In0.5Al0.4375Ga0.0625As/In0.1875Al0.5625Ga0.25As on In0.25Al0.75As(110) / HSE06+SOC / E$_c$(In$_{0.1875}$Al$_{0.5625}$Ga$_{0.25}$As) - E$_c$(In$_{0.5}$Al$_{0.4375}$Ga$_{0.0625}$As) 0.191 eV / E$_v$(In$_{0.5}$Al$_{0.4375}$Ga$_{0.0625}$As) - E$_v$(In$_{0.1875}$Al$_{0.5625}$Ga$_{0.25}$As) 0.154 eV / calculated band gap E$_g$ of In$_{0.5}$Al$_{0.4375}$Ga$_{0.0625}$As 1.38 eV / calculated band gap E$_g$ of In$_{0.1875}$Al$_{0.5625}$Ga$_{0.25}$As 1.73 eV
In0.5Ga0.5P/GaAs on GaAs(001) / HSE06+SOC / E$_c$(GaAs) - E$_c$(In$_{0.5}$Ga$_{0.5}$P) -0.175 eV / E$_v$(In$_{0.5}$Ga$_{0.5}$P) - E$_v$(GaAs) -0.460 eV / calculated band gap E$_g$ of In$_{0.5}$Ga$_{0.5}$P 1.94 eV / calculated band gap E$_g$ of GaAs 1.30 eV [experimental value: the interface of Ga0.5In0.5P with GaAs: conduction band offset 221 meV, or 0.221 eV (Ga0.5In0.5P's edge is the higher, film, lattice-matched, from well depth fitted to low-temperature absorption spectrum, infrared intersubband absorption); the interface of GaAs with Ga0.5In0.5P: valence band offset 0.3 eV (GaAs's edge is the higher)]
InP$_{1-x}$Sb$_x$ (x = 0.8125)/Zn$_{0.0625}$Cd$_{0.5625}$Mg$_{0.375}$Te heterojunction grown on MgTe(110) / HSE06+SOC (remark: a layer has next to no gap; this method failed a lab check: barrier for electrons) / E$_c$(Zn$_{0.0625}$Cd$_{0.5625}$Mg$_{0.375}$Te) - E$_c$(InP$_{0.1875}$Sb$_{0.8125}$) 0.971 eV
Cd0.6875Mg0.3125S/Cd0.9375Mg0.0625S on Hg0.0625Mg0.9375S(001) / HSE06+SOC / E$_c$(Cd$_{0.9375}$Mg$_{0.0625}$S) - E$_c$(Cd$_{0.6875}$Mg$_{0.3125}$S) -0.291 eV / E$_v$(Cd$_{0.6875}$Mg$_{0.3125}$S) - E$_v$(Cd$_{0.9375}$Mg$_{0.0625}$S) -0.212 eV / calculated band gap E$_g$ of Cd$_{0.6875}$Mg$_{0.3125}$S 2.69 eV / calculated band gap E$_g$ of Cd$_{0.9375}$Mg$_{0.0625}$S 2.18 eV
KTaO$_3$/AgTaO$_3$ heterojunction grown on SrTi$_{0.75}$Ge$_{0.25}$O$_3$(001) / a dielectric-dependent hybrid+SOC (remark: this method failed a lab check: barrier for electrons) / E$_c$(AgTaO$_3$) - E$_c$(KTaO$_3$) 0.219 eV
GaAs/AlAs$_{1-x}$P$_x$ (x = 0.6875) heterojunction grown on GaAs(001) / HSE06+SOC / E$_c$(AlAs$_{0.3125}$P$_{0.6875}$) - E$_c$(GaAs) -0.221 eV / E$_v$(GaAs) - E$_v$(AlAs$_{0.3125}$P$_{0.6875}$) 0.798 eV / calculated band gap E$_g$ of GaAs 1.30 eV / calculated band gap E$_g$ of AlAs$_{0.3125}$P$_{0.6875}$ 1.88 eV
Ge/Si$_{1-x}$Ge$_x$ (x = 0.21875) heterojunction grown on Ge(001) / HSE06+SOC / E$_c$(Si$_{0.78125}$Ge$_{0.21875}$) - E$_c$(Ge) -0.592 eV / E$_v$(Ge) - E$_v$(Si$_{0.78125}$Ge$_{0.21875}$) 0.415 eV / calculated band gap E$_g$ of Ge 0.716 eV / calculated band gap E$_g$ of Si$_{0.78125}$Ge$_{0.21875}$ 0.539 eV
AlAs0.6875P0.3125/GaP on Al0.125Ga0.875P(001) / HSE06+SOC / E$_c$(GaP) - E$_c$(AlAs$_{0.6875}$P$_{0.3125}$) 0.534 eV / E$_v$(AlAs$_{0.6875}$P$_{0.3125}$) - E$_v$(GaP) -0.0741 eV / calculated band gap E$_g$ of AlAs$_{0.6875}$P$_{0.3125}$ 1.75 eV / calculated band gap E$_g$ of GaP 2.21 eV
In$_x$Ga$_{1-x}$As (x = 0.375)/In$_{0.625}$Ga$_{0.375}$As$_{0.8125}$P$_{0.1875}$ heterojunction grown on InP(001) / HSE06+SOC / E$_c$(In$_{0.625}$Ga$_{0.375}$As$_{0.8125}$P$_{0.1875}$) - E$_c$(In$_{0.375}$Ga$_{0.625}$As) 0.00902 eV / E$_v$(In$_{0.375}$Ga$_{0.625}$As) - E$_v$(In$_{0.625}$Ga$_{0.375}$As$_{0.8125}$P$_{0.1875}$) 0.115 eV / calculated band gap E$_g$ of In$_{0.375}$Ga$_{0.625}$As 0.602 eV / calculated band gap E$_g$ of In$_{0.625}$Ga$_{0.375}$As$_{0.8125}$P$_{0.1875}$ 0.725 eV
In0.5625Ga0.4375As/In0.5625Al0.0625Ga0.375As0.8125Sb0.1875 on InP(001) / HSE06+SOC / E$_c$(In$_{0.5625}$Al$_{0.0625}$Ga$_{0.375}$As$_{0.8125}$Sb$_{0.1875}$) - E$_c$(In$_{0.5625}$Ga$_{0.4375}$As) 0.104 eV / E$_v$(In$_{0.5625}$Ga$_{0.4375}$As) - E$_v$(In$_{0.5625}$Al$_{0.0625}$Ga$_{0.375}$As$_{0.8125}$Sb$_{0.1875}$) -0.226 eV / calculated band gap E$_g$ of In$_{0.5625}$Ga$_{0.4375}$As 0.601 eV / calculated band gap E$_g$ of In$_{0.5625}$Al$_{0.0625}$Ga$_{0.375}$As$_{0.8125}$Sb$_{0.1875}$ 0.480 eV
Si$_{0.125}$Ge$_{0.8125}$Sn$_{0.0625}$/Si$_{1-x}$Ge$_x$ (x = 0.96875) heterojunction grown on Ge(001) / HSE06+SOC / E$_c$(Si$_{0.03125}$Ge$_{0.96875}$) - E$_c$(Si$_{0.125}$Ge$_{0.8125}$Sn$_{0.0625}$) -0.0213 eV / E$_v$(Si$_{0.125}$Ge$_{0.8125}$Sn$_{0.0625}$) - E$_v$(Si$_{0.03125}$Ge$_{0.96875}$) 0.0153 eV / calculated band gap E$_g$ of Si$_{0.125}$Ge$_{0.8125}$Sn$_{0.0625}$ 0.739 eV / calculated band gap E$_g$ of Si$_{0.03125}$Ge$_{0.96875}$ 0.733 eV
In0.125Ga0.875As/In0.5625Al0.25Ga0.1875As0.8125P0.1875 on GaAs(001) / HSE06+SOC / E$_c$(In$_{0.5625}$Al$_{0.25}$Ga$_{0.1875}$As$_{0.8125}$P$_{0.1875}$) - E$_c$(In$_{0.125}$Ga$_{0.875}$As) 0.0598 eV / E$_v$(In$_{0.125}$Ga$_{0.875}$As) - E$_v$(In$_{0.5625}$Al$_{0.25}$Ga$_{0.1875}$As$_{0.8125}$P$_{0.1875}$) 0.0901 eV / calculated band gap E$_g$ of In$_{0.125}$Ga$_{0.875}$As 1.09 eV / calculated band gap E$_g$ of In$_{0.5625}$Al$_{0.25}$Ga$_{0.1875}$As$_{0.8125}$P$_{0.1875}$ 1.24 eV
Hg$_{0.0625}$Mg$_{0.9375}$S$_{0.375}$Se$_{0.625}$/Hg$_{0.125}$Zn$_{0.25}$Cd$_{0.625}$S$_{0.875}$Te$_{0.125}$ heterojunction grown on MgSe$_{0.875}$Te$_{0.125}$(001) / HSE06+SOC / E$_c$(Hg$_{0.125}$Zn$_{0.25}$Cd$_{0.625}$S$_{0.875}$Te$_{0.125}$) - E$_c$(Hg$_{0.0625}$Mg$_{0.9375}$S$_{0.375}$Se$_{0.625}$) -0.852 eV / E$_v$(Hg$_{0.0625}$Mg$_{0.9375}$S$_{0.375}$Se$_{0.625}$) - E$_v$(Hg$_{0.125}$Zn$_{0.25}$Cd$_{0.625}$S$_{0.875}$Te$_{0.125}$) -0.721 eV / calculated band gap E$_g$ of Hg$_{0.0625}$Mg$_{0.9375}$S$_{0.375}$Se$_{0.625}$ 3.06 eV / calculated band gap E$_g$ of Hg$_{0.125}$Zn$_{0.25}$Cd$_{0.625}$S$_{0.875}$Te$_{0.125}$ 1.49 eV
InAs/InAs$_{1-x}$P$_x$ (x = 0.4375) heterojunction grown on GaSb(001) / HSE06+SOC / E$_c$(InAs$_{0.5625}$P$_{0.4375}$) - E$_c$(InAs) 0.203 eV / E$_v$(InAs) - E$_v$(InAs$_{0.5625}$P$_{0.4375}$) 0.0991 eV / calculated band gap E$_g$ of InAs 0.263 eV / calculated band gap E$_g$ of InAs$_{0.5625}$P$_{0.4375}$ 0.565 eV
β-(Al$_x$Ga$_{1-x}$)$_2$O$_3$ (x = 0.125)/β-(Al$_x$Ga$_{1-x}$)$_2$O$_3$ (x = 0.75) heterojunction grown on β-Al$_{0.25}$Ga$_{1.75}$O$_3$(010) / a dielectric-dependent hybrid+SOC / E$_c$(β-Al$_{1.5}$Ga$_{0.5}$O$_3$) - E$_c$(β-Al$_{0.25}$Ga$_{1.75}$O$_3$) 1.22 eV / calculated band gap E$_g$ of β-Al$_{0.25}$Ga$_{1.75}$O$_3$ 5.31 eV / calculated band gap E$_g$ of β-Al$_{1.5}$Ga$_{0.5}$O$_3$ 6.71 eV
GaP$_{1-x}$Sb$_x$ (x = 0.75)/In$_{0.875}$Al$_{0.125}$As$_{0.5}$P$_{0.5}$ heterojunction grown on InP(110) / HSE06+SOC / E$_c$(In$_{0.875}$Al$_{0.125}$As$_{0.5}$P$_{0.5}$) - E$_c$(GaP$_{0.25}$Sb$_{0.75}$) -0.498 eV / E$_v$(GaP$_{0.25}$Sb$_{0.75}$) - E$_v$(In$_{0.875}$Al$_{0.125}$As$_{0.5}$P$_{0.5}$) 0.754 eV / calculated band gap E$_g$ of GaP$_{0.25}$Sb$_{0.75}$ 0.861 eV / calculated band gap E$_g$ of In$_{0.875}$Al$_{0.125}$As$_{0.5}$P$_{0.5}$ 1.12 eV